With r²SCAN, harmonic, we obtain for the scandium gallium rhodium oxide ScGa$_2$RhO$_6$ in P$\bar{3}$m1 a lowest zone-centre optical mode frequency calculated with r2SCAN (negative if imaginary) of 99 cm^-1, a max. phonon frequency at q = 0 (r2SCAN, without NAC) of 677 cm^-1, a lowest wavenumber of the cell-doubling phonons calculated with r2SCAN (negative if imaginary) of 55 cm^-1, a largest-magnitude imaginary frequency in the r2SCAN phonon spectrum (shown as negative, 0 if none) of 0 cm^-1, a highest frequency in the r²SCAN phonon dispersion of 724 cm^-1 and a mean phonon wavenumber at the r²SCAN level of 391 cm^-1. With r²SCAN, with independent particles, we obtain for the potassium nickel iridium sulfide KNiIr$_2$S$_6$ in P$\bar{3}$1m an optical constant k of the film at 193 nm of 1.18 and a film refractive index at 193 nm of 1.88. Calculations on the copper titanium oxide Cu$_3$Ti$_2$O$_6$ in C2/m with r²SCAN+U yield a theoretical band gap E$_g$ of 1.30 eV. Calculations on the calcium hafnium boride CaHf$_3$B$_8$ in P6/mmm with a learned potential, Reuss's bound at 300 K, on a structure that the potential relaxed and DFT didn't yield a MLFF Reuss bound on the bulk modulus at room temperature of 206.2 GPa. Calculations on hexagonal tungsten carbide in P$\bar{6}$m2 (wavelength: 633, thickness: 10) with GGA-PBEsol yield a minimum principal-axis plasma energy ħω_p,min of 3.25 eV, an intermediate principal plasma energy normalized to the largest of 1, an optical reflectance for 633 nm light of 44 %, a localized surface plasmon resonance quality factor −ε$_1$/ε$_2$ at 633 nm of 0.00, a lightness in CIE L*a*b* colour space of 74 and a colour coordinate a* of 0.00. With r²SCAN, we obtain for cation-ordered rock-salt lithium orthoniobate a four-phonon contribution to the total scattering rate of heat-carrying phonons at room temperature (BTE, r2SCAN) of 5.7 %. With first-order quasi-harmonic phonons in HSE06 (with r²SCAN's k-mesh correction), we obtain for the magnesium tantalum oxide Mg$_3$Ta$_6$O$_{11}$ in P$\bar{3}$m1 a mean atomic volume at room temperature from the HSE06 hybrid functional with lattice vibrations included of 11.87 Å³/atom and a fraction of the positive contribution to thermal expansion canceled by modes with negative Grüneisen parameters at room temperature (HSE06) of 0.00 %. Calculations on BaSrMg$_2$Zn$_2$P$_4$ in P2$_1$/m with r²SCAN+rVV10 yield an atomic volume of 21.8 Å³/atom.